Calculated properties

a bilayer of GaSe-type GaInSe2 (Se-In-Ga-Se from the bottom) on ZrSe2 with its upper layer shifted 5/6 of the cell's long diagonal from AbC CbbC stacking, sites lettered from the bottom, anions in capitals, strained to a common lattice, AbC AccA is at 1/3 | r2SCAN+rVV10 (remark: not checked against measurements) | energy relative to AbC AccA stacking 50.21 meV per unit cell | distance from the top atomic plane of the lower layer to the bottom atomic plane of the upper layer 3.507 Å | electrostatic potential jump from the vacuum below to the vacuum above 345.1 mV
amorphous oxide with a metal composition of In:Ga:Zn = 1:3:6, Zn atom (neighbours O at 1.96, 1.98 and 2.05 Å; H at 1.58 Å; nearest metal Zn at 2.87 Å; 1.58 Å from the defect) at interstitial H (charge -1; as H on metal; nearest metals Zn at 1.6 Å, In at 2.2 Å, Zn at 2.6 Å, Ga at 2.7 Å and Ga at 3.1 Å) | r2SCAN meta-GGA (remark: not checked against measurements; a learned potential made the glass; usually not the lowest form at this charge; includes a lasting rearrangement of the glass; without the cell's charged background, about 0.2 eV higher per unit of positive charge; with the core hole its sign may differ) | initial-state ΔBE(Zn 1s) vs. the Zn mean in the defect-free film 0.47 eV | initial-state ΔBE(Zn 1s) vs. the same atom without the defect 0.15 eV
aqueous conversion of [Zr(C7H5O2)(OH)3(H2O)2] (distorted octahedral, singlet, ligand bound by 1 carboxyl O) to [Zr(C7H5O2)(OH)3(H2O)3] (capped octahedral, singlet, ligand bound by 1 carboxyl O), balanced by liquid water; ligand, in any protonation state: benzoate | ωB97M-V/SMD//B3LYP-D4 with no outer waters (remark: not checked against measurements) | standard Gibbs free energy change at 25 °C 29.8 kJ mol⁻¹
reaction MoCp2Cl2* → Mo(cyclo[CCHCHCHCH])CpCl2* + H* on Mo(110) precovered with 11.4 O per nm², slab area 1.75 × 10⁻¹⁴ cm² per cell | harmonic transition-state theory on r2SCAN+rVV10//rev-vdW-DF2 (remark: the same calculation in rev-vdW-DF2 missed its lab check on clean surfaces' barriers; the layer has a lower arrangement that the search missed; the layer rearranges into a higher form than its reference, and a lower one may exist; any barrier to entering the layer is left out; may be too fast, as any rise to the separated fragments isn't counted) | decadic logarithm of the reactive sticking coefficient at 300 °C in the absence of blocking by the layer 0.0
polar orthorhombic (Pca21) ZrO2 with In on 6.25% of the cation sites and compensating vacancies on 1.56% of the O sites, clamped to the polar phase's (111) plane at -2% biaxial strain, in its own lowest orientation, one quasi-random Zr30In2O63 cell | GGA-PBEsol (remark: not checked against measurements) | min(apc, bpc, cpc) 5.034 Å | intermediate axis length of the pseudocubic unit cell 5.053 Å | largest pseudocubic lattice parameter 5.220 Å
one Na atom on free-standing monolayer 1H-MoS2 with two S vacancies, one in each face and as close as they can be, at 6% biaxial tension, where it lands, in a periodic sheet of 79 atoms | r2SCAN+rVV10 | top filled electronic level, measured from the vacuum level on the side where the atom sits -5.33 eV | lowest unoccupied level relative to vacuum on the atom side -4.86 eV
amorphous oxide with a metal composition of In:Ga:Zn = 1:4:1, O atom (bonded to 3 Ga; 3.12 Å from the defect) at an O vacancy (charge 0; the missing O was bonded to 1 In and 3 Ga; nearest metals Ga at 1.5 Å, Ga at 2.0 Å, Ga at 2.4 Å, In at 2.5 Å and Ga at 3.2 Å) | r2SCAN meta-GGA (remark: such values missed their lab check; a learned potential made the glass) | electric quadrupole coupling constant C_Q of the O-17 nucleus 4.66 MHz | EFG asymmetry parameter η 0.35
indium phosphide in F-43m, #216, periodically ordered alloy containing 1 Bi_P per 8 P lattice sites, In8P7Bi (F-43m), uncharged cell, stretched in the [111] direction with all other strains free to relax | RPBE | true tensile stress at 1% strain 0.83 GPa | true tensile stress at 2.5% strain 2.05 GPa | true tensile stress at 5% strain 3.95 GPa | true tensile stress at 7.5% strain 5.58 GPa | true tensile stress at 10% strain 6.85 GPa | true tensile stress at 12.5% strain 7.59 GPa
aluminum nitride, Sn_Al defect, q = +1 | PBEsol (partly with r2SCAN force constants) + T-matrix (remark: not checked against measurements; the defect's scattering is probably a little low; a charged defect's resonance can depend on the cell's size) | f_res,min from the phonon scattering phase shifts, sharp or broad resonance 4.0 THz
titanium monosilicide in Pnma, #62, freestanding NW (wire axis ∥ [001], D = 0.82 nm), 18-atom Ti9Si9 repeat unit | r2SCAN meta-GGA (remark: magnetic here, unlike the bulk, perhaps spuriously; another spin state competes; another spin state is nearly tied, and may conduct very differently; a lower magnetic state may have been missed) | minimum local magnetic moment (negative if antiparallel to the largest) -0.32 Bohr magnetons | Σμ_i over all atoms in the 18-atom cell 0.29 Bohr magnetons
gallium arsenide, nearest-neighbor Zn_Ga–B_Ga pair, charge -1, atom: B with 4 As at 2.15 to 2.18 Å, part of the defect | r2SCAN ΔSCF (remark: such values missed their lab check, which had only other elements; one k-point can split like atoms by about 0.3 eV) | B 1s core-level shift with respect to B_Ga in the 0 charge state -0.29 eV | B 1s BE shift due to initial-state effects, relative to the B-on-Ga defect at q = 0 -0.30 eV | final-state contribution to the B 1s core-level shift relative to B on the Ga site in charge state 0 0.01 eV
zinc oxide, nearest-neighbor S_O–Cu_Zn pair, charge +2, spin 1/2, about C1 symmetry, nucleus: O with 4 Zn at 1.97 to 2.00 Å, 2.87 Å from the atom with the most spin | HSE06 hybrid DFT | isotropic ¹⁷O hyperfine constant A_iso -1.98 MHz | A_dip(¹⁷O) (A∥ = A_iso + 2A_dip) -1.60 MHz | e²qQ/h for ¹⁷O -0.64 MHz | EFG asymmetry parameter η 0.24 | spin-up minus spin-down electron count in the atom's Voronoi cell 0.007 electrons | p-projected spin magnetization within the atom's PAW sphere 0.007 electrons
amorphous In-Ga oxide (In:Ga = 1:2), Ga atom (bonded to 5 O; to 4 O without the defect; 2.63 Å from the defect) at an O vacancy (charge +2; the missing O was bonded to 3 Ga; nearest metals Ga at 1.9 Å, Ga at 2.2 Å, Ga at 2.6 Å, In at 2.8 Å and Ga at 3.1 Å) | HSE06 on r2SCAN geometries (remark: such values missed their lab check; a learned potential made the glass; includes a lasting rearrangement of the glass; the sign means little, as η is near 1) | ⁷¹Ga C_Q 16.7 MHz
amorphous InGaZnO4 of low density (4.75 g/cm³), Ga atom (bonded to 4 O; 3.18 Å from the defect) at interstitial H (charge +1; as a hydroxyl; nearest metals Ga at 2.4 Å, Zn at 2.6 Å, In at 2.7 Å, Ga at 3.2 Å and Zn at 3.3 Å) | r2SCAN meta-GGA (remark: not checked against measurements; a learned potential made the glass; includes a lasting rearrangement of the glass; without the cell's charged background, about 0.2 eV higher per unit of positive charge; with the core hole its sign may differ) | initial-state ΔBE(Ga 1s) vs. the Ga mean in the defect-free film 0.02 eV | initial-state ΔBE(Ga 1s) vs. the same atom without the defect 0.37 eV
fluorinated monoclinic HfO2(001) surface with 7.6 bridging F atoms per nm², C atom (bonded to H and 2 C) of intact adsorbed acetylacetone (enol), adsorption density 0.95 nm⁻² | r2SCAN+rVV10 (remark: one of several forms of this termination; the surface is metastable, as it has a lower form) | C–H bond length 1.08 Å | shortest C-C bond distance 1.38 Å | maximum C–C bond length 1.41 Å | height z (z = 0 at the top heavy atom of the adsorbate-free surface) 2.7 Å
4H-silicon carbide, nearest-neighbor Mg_Si–B_Si pair, 4H polytype, charge -1, spin 1, on the quasi-cubic site of Si and the quasi-cubic site of Si, about C1 symmetry, nucleus: C with 3 Si at 1.83 Å and 1 Mg at 2.09 Å, 3.6 Å from the atom with the most spin | HSE06 hybrid DFT (remark: the ground state is unsure) | isotropic HFCC for ¹³C 6.70 MHz | dipolar ¹³C hyperfine coupling constant T (A∥ = a_iso + 2T) 5.30 MHz | spin-up minus spin-down electron count in the atom's Voronoi cell 0.108 electrons | s-projected spin magnetization within the atom's PAW sphere 0.004 electrons | p-projected spin magnetization within the atom's PAW sphere 0.061 electrons
a-InGaO (In:Ga = 3:1), O atom (bonded to 1 In and 2 Ga at 1.84 to 2.15 Å), melt-quench model no. 6, without defects | r2SCAN meta-GGA (remark: such values missed their lab check; a learned potential made the glass) | electric quadrupole coupling constant C_Q of the O-17 nucleus 4.28 MHz | EFG asymmetry parameter η 0.47
bixbyite indium oxide, nearest-neighbor N_O–Al_In pair, charge +2, spin 1/2, on the In site with 6 O at a mean 2.19 Å, about C1 symmetry, nucleus: O with 1 N at 1.37 Å and 2 In at 2.28 to 2.36 Å, 1.37 Å from the atom with the most spin | HSE06 hybrid DFT | oxygen-17 hyperfine interaction tensor eigenvalue closest to zero 13.8 MHz | ¹⁷O A-tensor eigenvalue of intermediate magnitude 17.2 MHz | ¹⁷O principal hyperfine coupling constant (largest in magnitude) -95.1 MHz | A_iso^core(¹⁷O) 29.4 MHz
CaTiO3 perovskite with 2 Nd on Ca sites and 1 calcium vacancy per 8 f.u., Pmm2 symmetry, lowest in energy of the configurations tested, relaxed at zero stress | r2SCAN+rVV10 (remark: not checked against measurements) | maximum atomic displacement of O relative to its ideal position 0.45 Å
a-GaZnO (Ga:Zn = 1:5), Ga atom (neighbours O at 1.83, 1.83 and 1.85 Å; H at 1.61 Å; nearest metal Zn at 2.89 Å; 1.61 Å from the defect) at an O vacancy holding two H (charge +2; as one H on metal and a hydroxyl; the missing O was bonded to 1 Ga and 3 Zn; nearest metals Ga at 1.8 Å, Zn at 1.9 Å, Zn at 2.5 Å, Ga at 3.2 Å and Zn at 3.2 Å) | r2SCAN ΔSCF (remark: not checked against measurements; a learned potential made the glass; without the cell's charged background, about 0.2 eV higher per unit of positive charge) | ΔEB(Ga 2p) with respect to the pristine-film Ga average 0.40 eV
surface reaction HCOOH* → HCO* + OH* on the (0001) facet of Ru precovered with 1.9 1,3-CHD nm⁻², 1.59 nm² cell, chd: 1,3-cyclohexadiene | harmonic transition-state theory on RPBE//rev-vdW-DF2 | log10 k_fwd (s⁻¹) at 200 °C 7.0 | log10 k_fwd (s⁻¹) at 300 °C 8.0 | log10 k_fwd (s⁻¹) at 400 °C 8.6
AlH(acac)(ads) → AlH(ads) + acac(ads) on Pt(111), acac: acetylacetonate | harmonic transition-state theory on rev-vdW-DF2 (remark: this method missed its lab check on barriers; DFT didn't follow the whole path) | lg(k_rev/s⁻¹) at 300 °C, site-normalised, unit coverages 12.1
the reaction SiH3Cl* → SiH2Cl* + H* on Si-terminated IrSi(011) (axes b < a < c) precovered with 4.4 PF3 per nm², 1.57 nm² cell | RPBE//rev-vdW-DF2 (remark: any barrier to entering the layer is left out) | Ea,app (from the gas-phase reactant) 0.97 eV
bare (111) surface of Cu2O, etch step Cl2(g) → 2 Cl (each on 1 Cu), with the surface's Cu-Cu formed, and Cu-Cu and Cu-Cu parted (Cl2 breaking its Cl-Cl bond), simulation box with 1.24 nm² in-plane area | RPBE//r2SCAN+rVV10 (remark: not checked against measurements; the surface is metastable, as it has a lower form) | ΔE (separated reactants → product) -3.12 eV
Ir(111) slab with a p(2×2) array of O adatoms in threefold fcc positions (¼ monolayer), Si atom (bonded to 4 Br, and to O and Ir of the surface) of intact adsorbed SiBr4, adsorption density 0.98 nm⁻² | RPBE ΔSCF on r2SCAN+rVV10 geometries (remark: not checked against measurements; at best metastable, as a reacted form is lower) | XPS chemical shift of Si 2p3/2 vs. Si bonded to 4 Br in SiBr4(g) (adsorbate-free surface work function added) -2.56 eV
germanium, nearest-neighbor S_Ge–In_Ge pair, at the measured lattice, charge 0, spin 1/2, about C3v symmetry, nucleus: Ge with 4 Ge at 2.45 Å, 7.93 Å from the atom with the most spin, mean of 6 alike | HSE06 hybrid DFT (remark: the cell is far too small for this state; sensitive to the k-mesh; the isotropic part lacks core polarization) | isotropic ⁷³Ge hyperfine constant -12.1 MHz | ⁷³Ge anisotropic hf coupling A_aniso (A∥ = A_iso + 2A_aniso) -0.24 MHz
the gas-phase oxidative addition Rh(C2H4)(acac) + H2S → RhH(C2H4)(acac)(SH), acac: acetylacetonate | PW6B95-D3(BJ)//ωB97X-D3(BJ) (remark: the same calculation in ωB97M-V missed its lab check on transition metals' reaction enthalpies) | 298 K reaction enthalpy -99.0 kJ mol⁻¹
a-GaZnO (Ga:Zn = 2:1), Ga atom (bonded to 4 O; 3.48 Å from the defect) at interstitial H (charge -1; as a hydroxyl; nearest metals Ga at 2.4 Å, Ga at 2.4 Å, Ga at 2.7 Å, Zn at 2.8 Å and Ga at 3.1 Å) | HSE06 on r2SCAN geometries (remark: such values missed their lab check; a learned potential made the glass; metals trap two of the electrons; includes a lasting rearrangement of the glass) | ⁷¹Ga C_Q 12.4 MHz
gallium nitride, nearest-neighbor B_Ga–As_N pair, charge +4, C1 symmetry, local vibrational mode: the 2nd highest of 5 found about its light atoms | PBEsol at r2SCAN's lattice (remark: further local modes may be missing) | harmonic wavenumber ν̃ 970 cm⁻¹
CuAl2 in I4/mcm, interstitial N next to a vacancy of Al | RPBE + defect scattering theory (remark: not checked against measurements) | isotropic average of the dilute-limit defect resistivity per at.% 14.5 μΩ cm per at.%
a-HfO2/a-In3GaZn2O8 stack, Zn atom (bonded to 3 O at 1.85 to 1.94 Å; 2.1 Å from the defect's centre; 1.5 Å into the amorphous In3GaZn2O8 from the interface) at an O vacancy (charge +2; 0.5 Å into the amorphous In3GaZn2O8 from the interface) in a stack | r2SCAN ΔSCF on HSE06 geometries (remark: atoms' shifts narrowly missed their lab check; one small model of the interface; includes a wider rearrangement of the stack) | Zn 2p core-level shift relative to the same atom in the defect-free structure 1.45 eV
gas-phase dissociative electron attachment e⁻ + GaCl2(iPr-amd) → GaCl(iPr-amd) + Cl⁻, iPr-amd: N,N'-diisopropylacetamidinato | ωB97M-V//ωB97X-D3(BJ) (remark: not checked against measurements) | reaction threshold energy from thermochemistry at 0 K 0.98 eV